Computed values

InN in F-43m | r2SCAN+rVV10 | bulk modulus B_0 143 GPa; vs measured: InN (wurtzite, P63mc): bulk modulus 125.5 GPa (X-ray diffraction)
HfTi₂N₃ in P6₃/mmc, No. 194 | r2SCAN | volume 10.2 Å^3/atom
AgMg₈Cd₇Te₁₆ in P-4, No. 81, (100)-oriented surface | r2SCAN | γ_surf 0.32 J/m²
Ti₃Mo₂GeC₄ in P6₃/mmc, No. 194 | r2SCAN | bulk modulus B_0 246 GPa
sodalite-type ZnSe | r2SCAN+rVV10 | enthalpy of formation -0.65 eV per atom; vs measured: ZnSe (F-43m): formation enthalpy -38 kcal/mol (298 K)
MgZn₃Te₄ in P-43m, No. 215 | r2SCAN | G 21 GPa | tensile modulus 54 GPa
Pd₆Ge₂S in P-62m, No. 189 | r2SCAN+rVV10 | volumetric mass density 10.22 g/cm3 | formation energy ΔE_cp relative to the most competing phases 88 meV per atom | E_coh 4.61 eV per atom | density of states at the Fermi energy 0.31 per eV per atom
MgHfWN₄ in P4₁22, No. 91 | r2SCAN | G 110 GPa | tensile modulus 278 GPa